HSE run on m-hafnium dioxide, strontium atom occupying a hafnium lattice site next to a niobium atom occupying a hafnium lattice site, charge -2, spin 1/2, about C1 symmetry, nucleus: Nb with 7 O at 1.93 to 2.32 Å, part of the defect and with the most spin (remark: transition-metal guests' couplings missed their lab check; much of the isotropic part may be the PAW potential's error; the PAW potential put a test molecule's isotropic part far off; the orbital term is left out, and may be large) finished: ⁹³Nb HFC principal value (smallest in magnitude) = -126 MHz, intermediate-magnitude ⁹³Nb A-tensor eigenvalue = -198 MHz, largest-magnitude principal value of the ⁹³Nb hyperfine tensor = -467 MHz, core-polarisation contribution to A_iso(⁹³Nb) = -47.8 MHz